DFT results

With HSE, we obtain for a nitrogen interstitial defect in ordered Hf<sub>0.5</sub>Zr<sub>0.5</sub>O<sub>2</sub> in Pc, monoclinic (total spin moment of 0 μB in the -1 charge state and 1 μB in the -2 charge state) (remark: one charge is never the lowest (negative U); such energies were too low in their lab check) an E<sub>opt</sub> (vertical), electron photoionization to the conduction band from charge -2 of 4.38 eV.
Calculations on Lu on Hf's site next to a vacancy of O in monoclinic HfO2 in P21/c (on the O site with 3 Hf neighbours at a mean 2.08 Å, net spin 1 μB at charge 0 and 0 μB at charge -1) with r²SCAN (remark: such energies were too low in their lab check) yield an E<sub>opt</sub> (vertical), electron photoionization to the conduction band from charge -1 of 1.71 eV.
Calculations on rhenium on the zinc site in zincite (zinc monoxide) (total spin moment of 2 μB in the +3 charge state and 3 μB in the +2 charge state) with HISS (remark: such values missed their lab check) yield an E<sub>opt</sub> (vertical), electron photoionization to the conduction band from charge +2 of 2.55 eV and an E<sub>em</sub> for hole capture at q = +2 (vertical, if radiative) of 0.91 eV.
Calculations on the aluminum-hydrogen pair (Al<sub>Si</sub>–H<sub>i</sub>) in β-trisilicon tetranitride (net magnetization 0 μB (q = 0), 1 μB (q = -1), metastable geometry for q = -1) with r²SCAN (remark: one charge is never the lowest (negative U); one charge would lose its carrier to a band; such energies were too low in their lab check) yield an E<sub>opt</sub> (vertical), electron photoionization to the conduction band from charge -1 of 1.78 eV and an E<sub>em</sub> for hole capture at q = -1 (vertical, if radiative) of 3.20 eV.
Calculations on rhenium on the gallium site in beta-gallium sesquioxide in C2/m, monoclinic (Ga site with 4 O ligands, mean bond length 1.84 Å, net spin moment 0 μB when the charge is +4 and 1 μB when it is +3, metastable geometry at charge +3) with HSE (remark: the host also self-traps holes; such energies were too low in their lab check) yield a vertical photoionization energy for hole emission from charge state +4 of 2.66 eV.
Calculations on cobalt on the titanium site in anatase titanium(IV) oxide in I4<sub>1</sub>/amd, tetragonal (total spin moment of 4 μB in the -1 charge state and 3 μB in the -2 charge state) with r²SCAN (remark: such energies were too low in their lab check) yield an E<sub>opt</sub> (vertical), electron photoionization to the conduction band from charge -2 of 1.34 eV.
With HISS, we obtain for the arsenic-carbon pair (As<sub>Si</sub>–C<sub>O</sub>) in alpha-quartz silicon(IV) oxide in P3<sub>2</sub>21, trigonal (net magnetization 0 μB (q = -1), 1 μB (q = -2), metastable geometry for q = -1) (remark: it has rearranged away from the named sites; one charge is never the lowest (negative U); the pair isn't bound at some charges; such values missed their lab check) an E<sub>opt</sub> (vertical), electron photoionization to the conduction band from charge -2 of 3.55 eV and an E<sub>em</sub> for hole capture at q = -2 (vertical, if radiative) of 5.42 eV.